According to r²SCAN+rVV10, Na adatom on free-standing 1H-MoS2 monolayer with a θ = 21.8° 5-7 tilt GB featuring S-S bonds (transition-state structure for through-plane migration across the sheet) has a magnitude of z relative to the sheet midplane of 0.60 Å, a net atomic charge of Na from Bader analysis of 0.77 e, a closest Na–S distance of 2.42 Å, a closest Na–Mo distance of 2.54 Å and a deformation energy of the sheet of 1.48 eV. At the r²SCAN+rVV10 level, one Nb atom on free-standing pristine monolayer 1T-HfS2 (at the transition state for passing through) shows a magnitude of z relative to the sheet midplane of 0.35 Å, a net atomic charge of Nb from Bader analysis of 1.23 e, a Hirshfeld magnetic moment of Nb of 0.64 μ_B, a spin moment of the whole cell (N↑ − N↓) of 1 μ_B, a closest Nb–S distance of 2.36 Å and a closest Nb–Hf distance of 2.69 Å. At the r²SCAN+rVV10 level, one Rh atom on free-standing graphene with a divacancy whose 4 rim atoms are each terminated by one H (at the minimum-energy position) shows a magnitude of z relative to the sheet midplane of 0.54 Å, a net atomic charge of Rh from Bader analysis of 0.43 e, a Hirshfeld magnetic moment of Rh of 0.00 μ_B, a spin moment of the whole cell (N↑ − N↓) of 0 μ_B, a closest Rh–H distance of 1.76 Å and a closest Rh–C distance of 2.08 Å. At the r²SCAN+rVV10 level, one Cs atom on free-standing graphene with a six-atom hole (one ring) whose 6 rim atoms are replaced by O (at the transition state for passing through) shows a magnitude of z relative to the sheet midplane of 0.00 Å, a net atomic charge of Cs from Bader analysis of 0.92 e, a closest Cs–O distance of 2.84 Å and a deformation energy of the sheet of 0.10 eV. According to r²SCAN+rVV10, Zn adatom on a free-standing 1H-WS2 monolayer with two neighbouring V_S2 column vacancies, top and bottom S missing in each (at its adsorption site) (remark: this method missed its lab check) has a magnitude of z relative to the sheet midplane of 1.78 Å. At the r²SCAN+rVV10 level, single Ru adatom on a defect-free, free-standing h-BN monolayer (transition-state structure for through-plane migration across the sheet) (remark: the top is a crossing of two electronic states) shows a magnitude of z relative to the sheet midplane of 0.24 Å, a net atomic charge of Ru from Bader analysis of 0.32 e, a Hirshfeld magnetic moment of Ru of 1.42 μ_B, a spin moment of the whole cell (N↑ − N↓) of 2 μ_B, a closest Ru–B distance of 1.91 Å and a closest Ru–N distance of 1.94 Å. At the r²SCAN+rVV10 level, isolated Pt atom on a suspended pristine 1H-MoTe2 monolayer (at the minimum-energy position) shows a magnitude of z relative to the sheet midplane of 0.00 Å, a net atomic charge of Pt from Bader analysis of -0.68 e, a Hirshfeld magnetic moment of Pt of 0.01 μ_B, a spin moment of the whole cell (N↑ − N↓) of 0 μ_B, a closest Pt–Mo distance of 2.57 Å and a closest Pt–Te distance of 2.57 Å. According to r²SCAN+rVV10, single Ti atom on suspended graphene with a one-ring pore (six C atoms removed) and N substituted at its 6 rim sites (at its adsorption site) (remark: this method missed its lab check) has a magnitude of z relative to the sheet midplane of 0.00 Å. At the r²SCAN+rVV10 level, isolated Ga atom on a suspended pristine 1H-WSe2 monolayer (at its adsorption site) (remark: this method missed its lab check) shows a magnitude of z relative to the sheet midplane of 3.56 Å. At the r²SCAN+rVV10 level, Ir adatom on free-standing 1H-MoS2 monolayer with a θ = 21.8° 5-7 tilt GB featuring Mo-Mo bonds (at its adsorption site) (remark: this method missed its lab check) shows a magnitude of z relative to the sheet midplane of 1.26 Å. At the r²SCAN+rVV10 level, one Ni adatom on freestanding perfect h-BN monolayer with the in-plane lattice expanded by 2% biaxially (transition-state structure for through-plane migration across the sheet) shows a magnitude of z relative to the sheet midplane of 0.34 Å, a net atomic charge of Ni from Bader analysis of 0.18 e, a Hirshfeld magnetic moment of Ni of 0.00 μ_B, a spin moment of the whole cell (N↑ − N↓) of 0 μ_B, a closest Ni–B distance of 1.78 Å and a closest Ni–N distance of 1.79 Å. At the r²SCAN+rVV10 level, one Sb atom on substrate-free monolayer 1H-MoS2 with one vacant Mo site (at the minimum-energy position) shows a magnitude of z relative to the sheet midplane of 0.00 Å, a net atomic charge of Sb from Bader analysis of 1.54 e, a Hirshfeld magnetic moment of Sb of 0.03 μ_B, a spin moment of the whole cell (N↑ − N↓) of 1 μ_B and a closest Sb–S distance of 2.49 Å. According to r²SCAN+rVV10, one nitrogen atom on suspended defect-free graphene (saddle-point configuration for penetration) (remark: bonds of the sheet break open) has a separation from the middle plane of the host sheet of 0.00 Å, a net atomic charge of N from Bader analysis of -1.58 e, a magnetic moment in the PAW sphere of N of 0.15 μB, a minimum guest-to-sheet nitrogen–carbon distance r_min of 1.23 Å, a maximum atomic displacement in the sheet of 0.75 Å and a sheet deformation energy of 8.22 eV. At the r²SCAN+rVV10 level, single Ga atom on freestanding monolayer h-BN with a tetravacancy (one B and its three nearest neighbours missing) (transition-state structure for through-plane migration across the sheet) (remark: the top is a crossing of two electronic states) shows a magnitude of z relative to the sheet midplane of 0.00 Å, a net atomic charge of Ga from Bader analysis of 0.28 e, a Hirshfeld magnetic moment of Ga of 0.32 μ_B, a spin moment of the whole cell (N↑ − N↓) of 1 μ_B, a closest Ga–B distance of 2.33 Å and a deformation energy of the sheet of 0.26 eV. According to r²SCAN+rVV10, single Mg atom on freestanding 1T-SnS2 monolayer with two S vacancies at nearest sites on opposite faces (at the minimum-energy position) has a magnitude of z relative to the sheet midplane of 0.04 Å, a net atomic charge of Mg from Bader analysis of 1.68 e, a Hirshfeld magnetic moment of Mg of 0.00 μ_B, a spin moment of the whole cell (N↑ − N↓) of 0 μ_B and a closest Mg–S distance of 2.47 Å. At the r²SCAN+rVV10 level, Fe adatom on a free-standing 1H-MoSe2 monolayer with two neighbouring V_Se2 column vacancies, top and bottom Se missing in each (transition-state structure for through-plane migration across the sheet) shows a magnitude of z relative to the sheet midplane of 0.99 Å, a net atomic charge of Fe from Bader analysis of 0.41 e, a Hirshfeld magnetic moment of Fe of 2.91 μ_B, a spin moment of the whole cell (N↑ − N↓) of 2 μ_B, a closest Fe–Mo distance of 2.34 Å and a closest Fe–Se distance of 2.48 Å. At the r²SCAN+rVV10 level, one Ir adatom on freestanding perfect h-BN monolayer with the in-plane lattice expanded by 6% biaxially (at its adsorption site) (remark: this method missed its lab check) shows a magnitude of z relative to the sheet midplane of 1.88 Å. At the r²SCAN+rVV10 level, one Cs atom on free-standing pristine monolayer 1H-MoSe2 (at the transition state for passing through) shows a magnitude of z relative to the sheet midplane of 0.00 Å, a net atomic charge of Cs from Bader analysis of 0.54 e, a Hirshfeld magnetic moment of Cs of 0.08 μ_B, a spin moment of the whole cell (N↑ − N↓) of 1 μ_B, a closest Cs–Mo distance of 2.51 Å and a closest Cs–Se distance of 2.87 Å. At the r²SCAN+rVV10 level, single Ta atom on freestanding 1T-PtSe2 monolayer with two Se vacancies at nearest sites on opposite faces (transition-state structure for through-plane migration across the sheet) shows a magnitude of z relative to the sheet midplane of 0.17 Å, a net atomic charge of Ta from Bader analysis of 1.72 e, a Hirshfeld magnetic moment of Ta of 0.03 μ_B, a spin moment of the whole cell (N↑ − N↓) of 1 μ_B, a closest Ta–Pt distance of 2.37 Å and a closest Ta–Se distance of 2.50 Å. According to r²SCAN+rVV10, one Mo atom on free-standing monolayer 1H-MoS2 with one Mo vacancy (at its adsorption site) (remark: this method missed its lab check) has a magnitude of z relative to the sheet midplane of 0.00 Å. At the r²SCAN+rVV10 level, atomic chlorine (one atom) on a free-standing pristine two-layer sheet of hexagonal SiO2 (at its deepest site) shows a separation from the middle plane of the host sheet of 0.00 Å, a net atomic charge of Cl from Bader analysis of -0.14 e, a magnetic moment in the PAW sphere of Cl of 0.62 μB, a minimum guest-to-sheet chlorine–oxygen distance r_min of 2.96 Å, a minimum guest-to-sheet chlorine–silicon distance r_min of 3.42 Å and a maximum atomic displacement in the sheet of 0.08 Å. At the r²SCAN+rVV10 level, single Ga atom on suspended graphene with one C vacancy and N substituted at all 3 rim sites (at its adsorption site) (remark: this method missed its lab check) shows a magnitude of z relative to the sheet midplane of 1.58 Å. At the r²SCAN+rVV10 level, a single Mo adatom on freestanding graphene with one C vacancy, lattice expanded 6% in both in-plane directions (transition-state structure for through-plane migration across the sheet) shows a magnitude of z relative to the sheet midplane of 0.00 Å, a net atomic charge of Mo from Bader analysis of 1.25 e, a Hirshfeld magnetic moment of Mo of 1.92 μ_B, a spin moment of the whole cell (N↑ − N↓) of 2 μ_B, a closest Mo–C distance of 1.88 Å and a deformation energy of the sheet of 0.67 eV. According to r²SCAN+rVV10, one Mn atom on free-standing monolayer 1H-WSe2 with two neighbouring empty Se columns (at the transition state for passing through) has a magnitude of z relative to the sheet midplane of 0.18 Å, a net atomic charge of Mn from Bader analysis of 0.38 e, a Hirshfeld magnetic moment of Mn of 2.90 μ_B, a spin moment of the whole cell (N↑ − N↓) of 1 μ_B, a closest Mn–W distance of 2.30 Å and a closest Mn–Se distance of 2.63 Å. At the r²SCAN+rVV10 level, one Ti atom on free-standing monolayer h-BN with a four-atom hole (one B and its three neighbours) (where it lands) (remark: this method missed its lab check) shows a magnitude of z relative to the sheet midplane of 0.44 Å. At the r²SCAN+rVV10 level, W single atom on pristine 1T-phase HfS2 monolayer, free-standing (transition-state structure for through-plane migration across the sheet) shows a magnitude of z relative to the sheet midplane of 0.00 Å, a net atomic charge of W from Bader analysis of 0.56 e, a Hirshfeld magnetic moment of W of 0.00 μ_B, a spin moment of the whole cell (N↑ − N↓) of 0 μ_B, a closest W–S distance of 2.36 Å and a closest W–Hf distance of 2.56 Å. According to r²SCAN+rVV10, an Cu atom adsorbed on free-standing graphene containing a divacancy with 4 N-for-C substitutions around its edge (at its adsorption site) (remark: this method missed its lab check) has a magnitude of z relative to the sheet midplane of 0.00 Å. According to r²SCAN+rVV10, one Na atom on free-standing monolayer h-BN with a single B vacancy, at 2% biaxial tension (at the transition state for passing through) has a magnitude of z relative to the sheet midplane of 0.04 Å, a net atomic charge of Na from Bader analysis of 0.82 e, a Hirshfeld magnetic moment of Na of 0.07 μ_B, a spin moment of the whole cell (N↑ − N↓) of 2 μ_B, a closest Na–N distance of 1.97 Å and a closest Na–B distance of 2.57 Å. According to r²SCAN+rVV10, single Cr atom on freestanding 1T-PtSe2 monolayer with two Se vacancies at nearest sites on opposite faces (at its adsorption site) (remark: this method missed its lab check) has a magnitude of z relative to the sheet midplane of 1.35 Å. According to r²SCAN+rVV10, one Ca atom on free-standing pristine graphene (at the transition state for passing through) has a magnitude of z relative to the sheet midplane of 0.06 Å, a net atomic charge of Ca from Bader analysis of 1.37 e, a Hirshfeld magnetic moment of Ca of 0.00 μ_B, a spin moment of the whole cell (N↑ − N↓) of 0 μ_B, a closest Ca–C distance of 2.14 Å and a deformation energy of the sheet of 14.64 eV. According to r²SCAN+rVV10, Ca on free-standing 1L h-BN with a V_B whose 3 under-coordinated rim atoms are replaced by O (transition-state structure for through-plane migration across the sheet) has a magnitude of z relative to the sheet midplane of 0.35 Å, a net atomic charge of Ca from Bader analysis of 1.49 e, a Hirshfeld magnetic moment of Ca of 0.00 μ_B, a spin moment of the whole cell (N↑ − N↓) of 0 μ_B, a closest Ca–O distance of 2.17 Å and a closest Ca–B distance of 2.30 Å. According to r²SCAN+rVV10, one Ne atom on free-standing pristine monolayer h-BN (at the transition state for passing through) (remark: bonds of the sheet break open) has a separation from the middle plane of the host sheet of 0.15 Å, a net atomic charge of Ne from Bader analysis of -0.06 e, a minimum guest-to-sheet neon–boron distance r_min of 1.58 Å, a pore widening, taken as the average in-plane shift of the nearest atoms away from the guest of 0.52 Å, a maximum atomic displacement in the sheet of 1.87 Å and a sheet deformation energy of 8.99 eV.